DFT results

Task: estimate the r2SCAN+rVV10 shifted to the HSE06 gap result for FrMgP [P4/nmm, no. 129].
Answer: index of refraction at 589 nm for light polarized perpendicular to the c-axis 3.02 and refractive index along the c axis at 589 nm 2.90

Task: estimate the r2SCAN+rVV10 result for K₂InAlSe₄ [I4̄, no. 82].
Answer: conduction-band effective mass parallel to the ab plane 0.31 m0 and electron m* (∥ c) 0.35 m0

Q: What does r2SCAN+U+rVV10 give for CsCo₂PdBr₈ [R3̄, no. 148]?
A: The mean Bader atomic volume of cesium is 38.1 Å³, the mean Bader atomic volume of cobalt is 13.8 Å³, the mean Bader atomic volume of palladium is 15.5 Å³ and the mean Bader atomic volume of bromine is 33.9 Å³.

Q: What does HSE06 give for RbPbCuCl₆ [C2, no. 5]?
A: The calculated E_g^dir is 0.99 eV and the calculated band gap with SOC is 0.93 eV.